Compound  Space group  System  Method  Result
(101̄0) rhombohedral AuCrTe₂ surface  R3̄m, #166  film 3.4 angstroms in thickness  PBEsol+DMFT  largest local d moment surviving at long times in the paramagnet 4.101 μ_B; largest instantaneous d-electron local moment 4.223 μ_B
tetragonal Cr₂FeGaN  P4/mmm, #123  -  PBEsol+DMFT  largest local d moment surviving at long times in the paramagnet 1.544 μ_B; largest instantaneous d-electron local moment 2.541 μ_B
triclinic Sr₄Ni₄Sb₃AsN₂  P1, #1  -  PBEsol+DMFT  largest local d moment surviving at long times in the paramagnet 0.106 μ_B; largest instantaneous d-electron local moment 1.065 μ_B; quasiparticle mass enhancement factor m*/mb 1.263
AgCrTe2  R-3m  -  PBEsol+DMFT  largest local d moment surviving at long times in the paramagnet 3.399 μ_B; largest instantaneous d-electron local moment 3.603 μ_B